Simulation summary

[PET-MAD-S 1.6 (machine-learned potential)] GaB2NP2 [P3m1]: C44 = 105.1 GPa, ν_VRH = 0.185, empirically estimated Vickers hardness = 19.68 GPa, polycrystalline P-wave velocity = 9.245 km s⁻¹, polycrystalline shear wave velocity = 5.745 km s⁻¹, elastic Debye temperature θD = 829.8 K
[PET-OMat-S+D3(BJ) (machine-learned potential)] trigonal Ca₂SrTe₃ [P-3m1, No. 164]: C44 = 33.18 GPa, ν_VRH = 0.247, polycrystalline P-wave velocity = 3.946 km s⁻¹, polycrystalline shear wave velocity = 2.288 km s⁻¹, elastic Debye temperature θD = 236.0 K
[SevenNet-0 (machine-learned potential)] HfTiAl2 [P4/mmm]: C44 = 59.58 GPa, ν_VRH = 0.373, polycrystalline P-wave velocity = 4.857 km s⁻¹, polycrystalline shear wave velocity = 2.187 km s⁻¹, elastic Debye temperature θD = 282.4 K
[PET-OMAD-S (machine-learned potential)] tetragonal GaAsO₄ [I-4, No. 82]: C44 = 22.80 GPa, ν_VRH = 0.216, polycrystalline P-wave velocity = 3.625 km s⁻¹, polycrystalline shear wave velocity = 2.181 km s⁻¹, elastic Debye temperature θD = 282.8 K
[HSE06 hybrid DFT] cubic W₂TiTa [Fm-3m, No. 225]: C44 = 64.54 GPa, ν_VRH = 0.380, polycrystalline P-wave velocity = 4.515 km s⁻¹, polycrystalline shear wave velocity = 1.990 km s⁻¹, elastic Debye temperature θD = 263.7 K
[PET-OMat-S (machine-learned potential)] tetragonal AgPd₂Sc [P4/mmm, No. 123]: C44 = 67.90 GPa, ν_VRH = 0.322, polycrystalline P-wave velocity = 4.628 km s⁻¹, polycrystalline shear wave velocity = 2.374 km s⁻¹, elastic Debye temperature θD = 309.9 K
[HSE06 hybrid DFT] cubic RhCoMnHf [F-43m, No. 216]: C44 = 93.38 GPa, largest local magnetic moment (spin contribution) = 4.141 μB, ν_VRH = 0.316, polycrystalline P-wave velocity = 4.744 km s⁻¹, polycrystalline shear wave velocity = 2.462 km s⁻¹, elastic Debye temperature θD = 330.5 K
[PET-OMat-S (machine-learned potential)] tetragonal Ag₄IClBr₂ [I-4, No. 82]: C44 = 7.45 GPa, ν_VRH = 0.420, polycrystalline P-wave velocity = 2.624 km s⁻¹, polycrystalline shear wave velocity = 0.973 km s⁻¹, elastic Debye temperature θD = 104.0 K
[HSE06 hybrid DFT] cubic SnAgZr [F-43m, No. 216]: C44 = 45.95 GPa, ν_VRH = 0.351, polycrystalline P-wave velocity = 4.370 km s⁻¹, polycrystalline shear wave velocity = 2.094 km s⁻¹, elastic Debye temperature θD = 247.8 K
[SevenNet-l3i5 (machine-learned potential)] tetragonal BeMnGeSiAs₄ [I-4, No. 82]: C44 = 28.27 GPa, maximum phonon frequency at Γ (simulation cell) = 404.0 cm⁻¹, ΔH_mix relative to Be₂GeSiAs₄ (I-4) and Mn₂GeSiAs₄ (I-4) = 20.82 meV atom⁻¹, ν_VRH = 0.352, polycrystalline P-wave velocity = 4.739 km s⁻¹, polycrystalline shear wave velocity = 2.261 km s⁻¹
[PET-MAD-S 1.6+D3(BJ) (machine-learned potential)] rhombohedral Zn₇S₂Se₃Te₂ [R3m, No. 160]: C44 = 25.95 GPa, ν_VRH = 0.295, polycrystalline P-wave velocity = 4.400 km s⁻¹, polycrystalline shear wave velocity = 2.373 km s⁻¹, elastic Debye temperature θD = 277.4 K
[GGA-PBEsol] cubic AuNiTe [F-43m, No. 216]: C44 = 9.92 GPa, free-carrier plasma energy averaged over all directions = 5.418 eV, orientationally averaged ρλ figure of merit = 11.14 10⁻¹⁶ Ω m², ν_VRH = 0.450, polycrystalline P-wave velocity = 3.453 km s⁻¹, polycrystalline shear wave velocity = 1.043 km s⁻¹
[PET-OMAD-S (machine-learned potential)] In6AsSb5 [P3m1]: C44 = 18.22 GPa, ν_VRH = 0.293, empirically estimated Vickers hardness = 3.112 GPa, polycrystalline P-wave velocity = 3.529 km s⁻¹, polycrystalline shear wave velocity = 1.908 km s⁻¹, elastic Debye temperature θD = 196.6 K
[EAM (force field)] tetragonal AlPt₂Mo [P4/mmm, No. 123]: C44 = 65.75 GPa, ν_VRH = 0.385, polycrystalline P-wave velocity = 4.217 km s⁻¹, polycrystalline shear wave velocity = 1.822 km s⁻¹, elastic Debye temperature θD = 246.6 K
[PET-MAD-S 1.6 (machine-learned potential)] rhombohedral Zn₂RhBa [R3m, No. 160]: C44 = 11.01 GPa, ν_VRH = 0.328, polycrystalline P-wave velocity = 3.530 km s⁻¹, polycrystalline shear wave velocity = 1.786 km s⁻¹, elastic Debye temperature θD = 208.2 K
[PET-OMat-S (machine-learned potential)] tetragonal In₄CuNi [P4/mmm, No. 123]: C44 = 26.76 GPa, ν_VRH = 0.301, polycrystalline P-wave velocity = 3.572 km s⁻¹, polycrystalline shear wave velocity = 1.907 km s⁻¹, elastic Debye temperature θD = 230.7 K